DFT results

Task: estimate the r2SCAN+rVV10 result for ordered NdTe0.5Se0.5 (space group R3m, No. 160) (remark: 4f moments left out).
Answer: net magnetic moment μ 0.00 Bohr magnetons per atom

Q: What does r2SCAN+rVV10 give for K2NiF4-type K2MgF4?
A: The net magnetic moment μ is 0.00 Bohr magnetons per atom.

Task: estimate the r²SCAN result for CdInBr3 (space group Pnma).
Answer: net magnetic moment μ 0.00 Bohr magnetons per atom

Task: estimate the r2SCAN+rVV10 result for MgSb2 (space group Immm, No. 71).
Answer: net magnetic moment μ 0.00 Bohr magnetons per atom

Task: estimate the r²SCAN result for SrAu6 (space group I4/mmm, No. 139).
Answer: net magnetic moment μ 0.00 Bohr magnetons per atom

Q: What does r²SCAN give for YMg4Cu (space group Cmmm, No. 65)?
A: The net magnetic moment μ is 0.00 Bohr magnetons per atom.

Task: estimate the r²SCAN result for Ti4BN2 (space group C2/m, No. 12).
Answer: net magnetic moment μ 0.00 Bohr magnetons per atom

Experimentally, UGe2 (Cmmm) has a saturation moment per atom of 0.493 μB (orthorhombic, ordered moment).
Q: What does r²SCAN give for UGe2 (space group Cmmm)?
A: The net magnetic moment μ is 0.00 Bohr magnetons per atom.